First-principles data

* gaseous SiHEt3, name: triethylsilane: ωB97M-V without VV10//ωB97X-D3(BJ) (remark: not checked against measurements) α$_{iso}$ (static, electronic) 15.2 Å3
* gaseous In(O)H, name: hydridooxoindium: ωB97M-V without VV10//ωB97X-D3(BJ) (remark: not checked against measurements) α$_{iso}$ (static, electronic) 5.91 Å3
* gaseous LaCl3(AsH3), name: (arsine)trichlorolanthanum: ωB97M-V without VV10//ωB97X-D3(BJ) (remark: not checked against measurements) α$_{iso}$ (static, electronic) 17.9 Å3
* gaseous Ga(CF3)2, name: bis(trifluoromethyl)gallium: ωB97M-V without VV10//ωB97X-D3(BJ) (remark: not checked against measurements) α$_{iso}$ (static, electronic) 9.64 Å3
* gaseous SiF(OH)3, name: fluorotrihydroxysilane: ωB97M-V without VV10//ωB97X-D3(BJ) (remark: not checked against measurements) α$_{iso}$ (static, electronic) 5.24 Å3
* gaseous GaMe2(OiPr), name: isopropoxodimethylgallium: ωB97M-V without VV10//ωB97X-D3(BJ) (remark: not checked against measurements) α$_{iso}$ (static, electronic) 14.4 Å3
* gaseous Ni(O2CH), name: (formato)nickel: ωB97M-V without VV10//ωB97X-D3(BJ) (remark: not checked against measurements) α$_{iso}$ (static, electronic) 6.16 Å3
* gaseous tfac, name: the neutral radical of the trifluoroacetylacetonato ligand: ωB97M-V without VV10//ωB97X-D3(BJ) (remark: not checked against measurements) α$_{iso}$ (static, electronic) 10.5 Å3
* gaseous Si(NMe2)3(OEt), name: tris(dimethylamino)(ethoxy)silane: ωB97M-V without VV10//ωB97X-D3(BJ) (remark: not checked against measurements) α$_{iso}$ (static, electronic) 22.7 Å3
* gaseous Ga(C5Me5), name: (pentamethylcyclopentadienyl)gallium: ωB97M-V without VV10//ωB97X-D3(BJ) (remark: not checked against measurements) α$_{iso}$ (static, electronic) 22.3 Å3
* gaseous Ru(PhEt)(chd), name: (1,3-cyclohexadiene)(ethylbenzene)ruthenium: ωB97M-V without VV10//ωB97X-D3(BJ) (remark: not checked against measurements) α$_{iso}$ (static, electronic) 27.7 Å3
* gaseous ZrMeF2, name: difluoro(methyl)zirconium: ωB97M-V without VV10//ωB97X-D3(BJ) (remark: not checked against measurements) α$_{iso}$ (static, electronic) 9.25 Å3
* gaseous Zr(OiPr)3, name: triisopropoxozirconium: ωB97M-V without VV10//ωB97X-D3(BJ) (remark: not checked against measurements) α$_{iso}$ (static, electronic) 27.1 Å3
* gaseous Cu(NMe2)2, name: bis(dimethylamido)copper: ωB97M-V without VV10//ωB97X-D3(BJ) (remark: not checked against measurements) α$_{iso}$ (static, electronic) 27.0 Å3
* gaseous NbO(OH)3, name: trihydroxooxoniobium: ωB97M-V without VV10//ωB97X-D3(BJ) (remark: not checked against measurements) α$_{iso}$ (static, electronic) 8.06 Å3
* gaseous SbHF2, name: difluorohydridoantimony: ωB97M-V without VV10//ωB97X-D3(BJ) (remark: not checked against measurements) α$_{iso}$ (static, electronic) 5.83 Å3
* gaseous NbBr4, name: niobium tetrabromide: ωB97M-V without VV10//ωB97X-D3(BJ) (remark: not checked against measurements) α$_{iso}$ (static, electronic) 19.8 Å3
* gaseous Al(AsH3), name: (arsine)aluminium: ωB97M-V without VV10//ωB97X-D3(BJ) (remark: not checked against measurements) α$_{iso}$ (static, electronic) 16.5 Å3
* gaseous In(NEtMe)3, name: tris(ethylmethylamido)indium: ωB97M-V without VV10//ωB97X-D3(BJ) (remark: not checked against measurements) α$_{iso}$ (static, electronic) 26.5 Å3
* gaseous ZrF(OH), name: fluoro(hydroxo)zirconium: ωB97M-V without VV10//ωB97X-D3(BJ) (remark: not checked against measurements; a ground state's spin is unsure) α$_{iso}$ (static, electronic) 12.6 Å3
* gaseous OsBr3, name: osmium tribromide: ωB97M-V without VV10//ωB97X-D3(BJ) (remark: not checked against measurements) α$_{iso}$ (static, electronic) 16.4 Å3
* gaseous ZrF4(PMe3), name: tetrafluoro(trimethylphosphine)zirconium: ωB97M-V without VV10//ωB97X-D3(BJ) (remark: not checked against measurements) α$_{iso}$ (static, electronic) 14.9 Å3
* gaseous FeCpCl(CO), name: carbonylchloro(cyclopentadienyl)iron: ωB97M-V without VV10//ωB97X-D3(BJ) (remark: not checked against measurements; a ground state's spin is unsure) α$_{iso}$ (static, electronic) 16.2 Å3
* gaseous Si(OEt)3, name: triethoxosilicon: ωB97M-V without VV10//ωB97X-D3(BJ) (remark: not checked against measurements) α$_{iso}$ (static, electronic) 17.6 Å3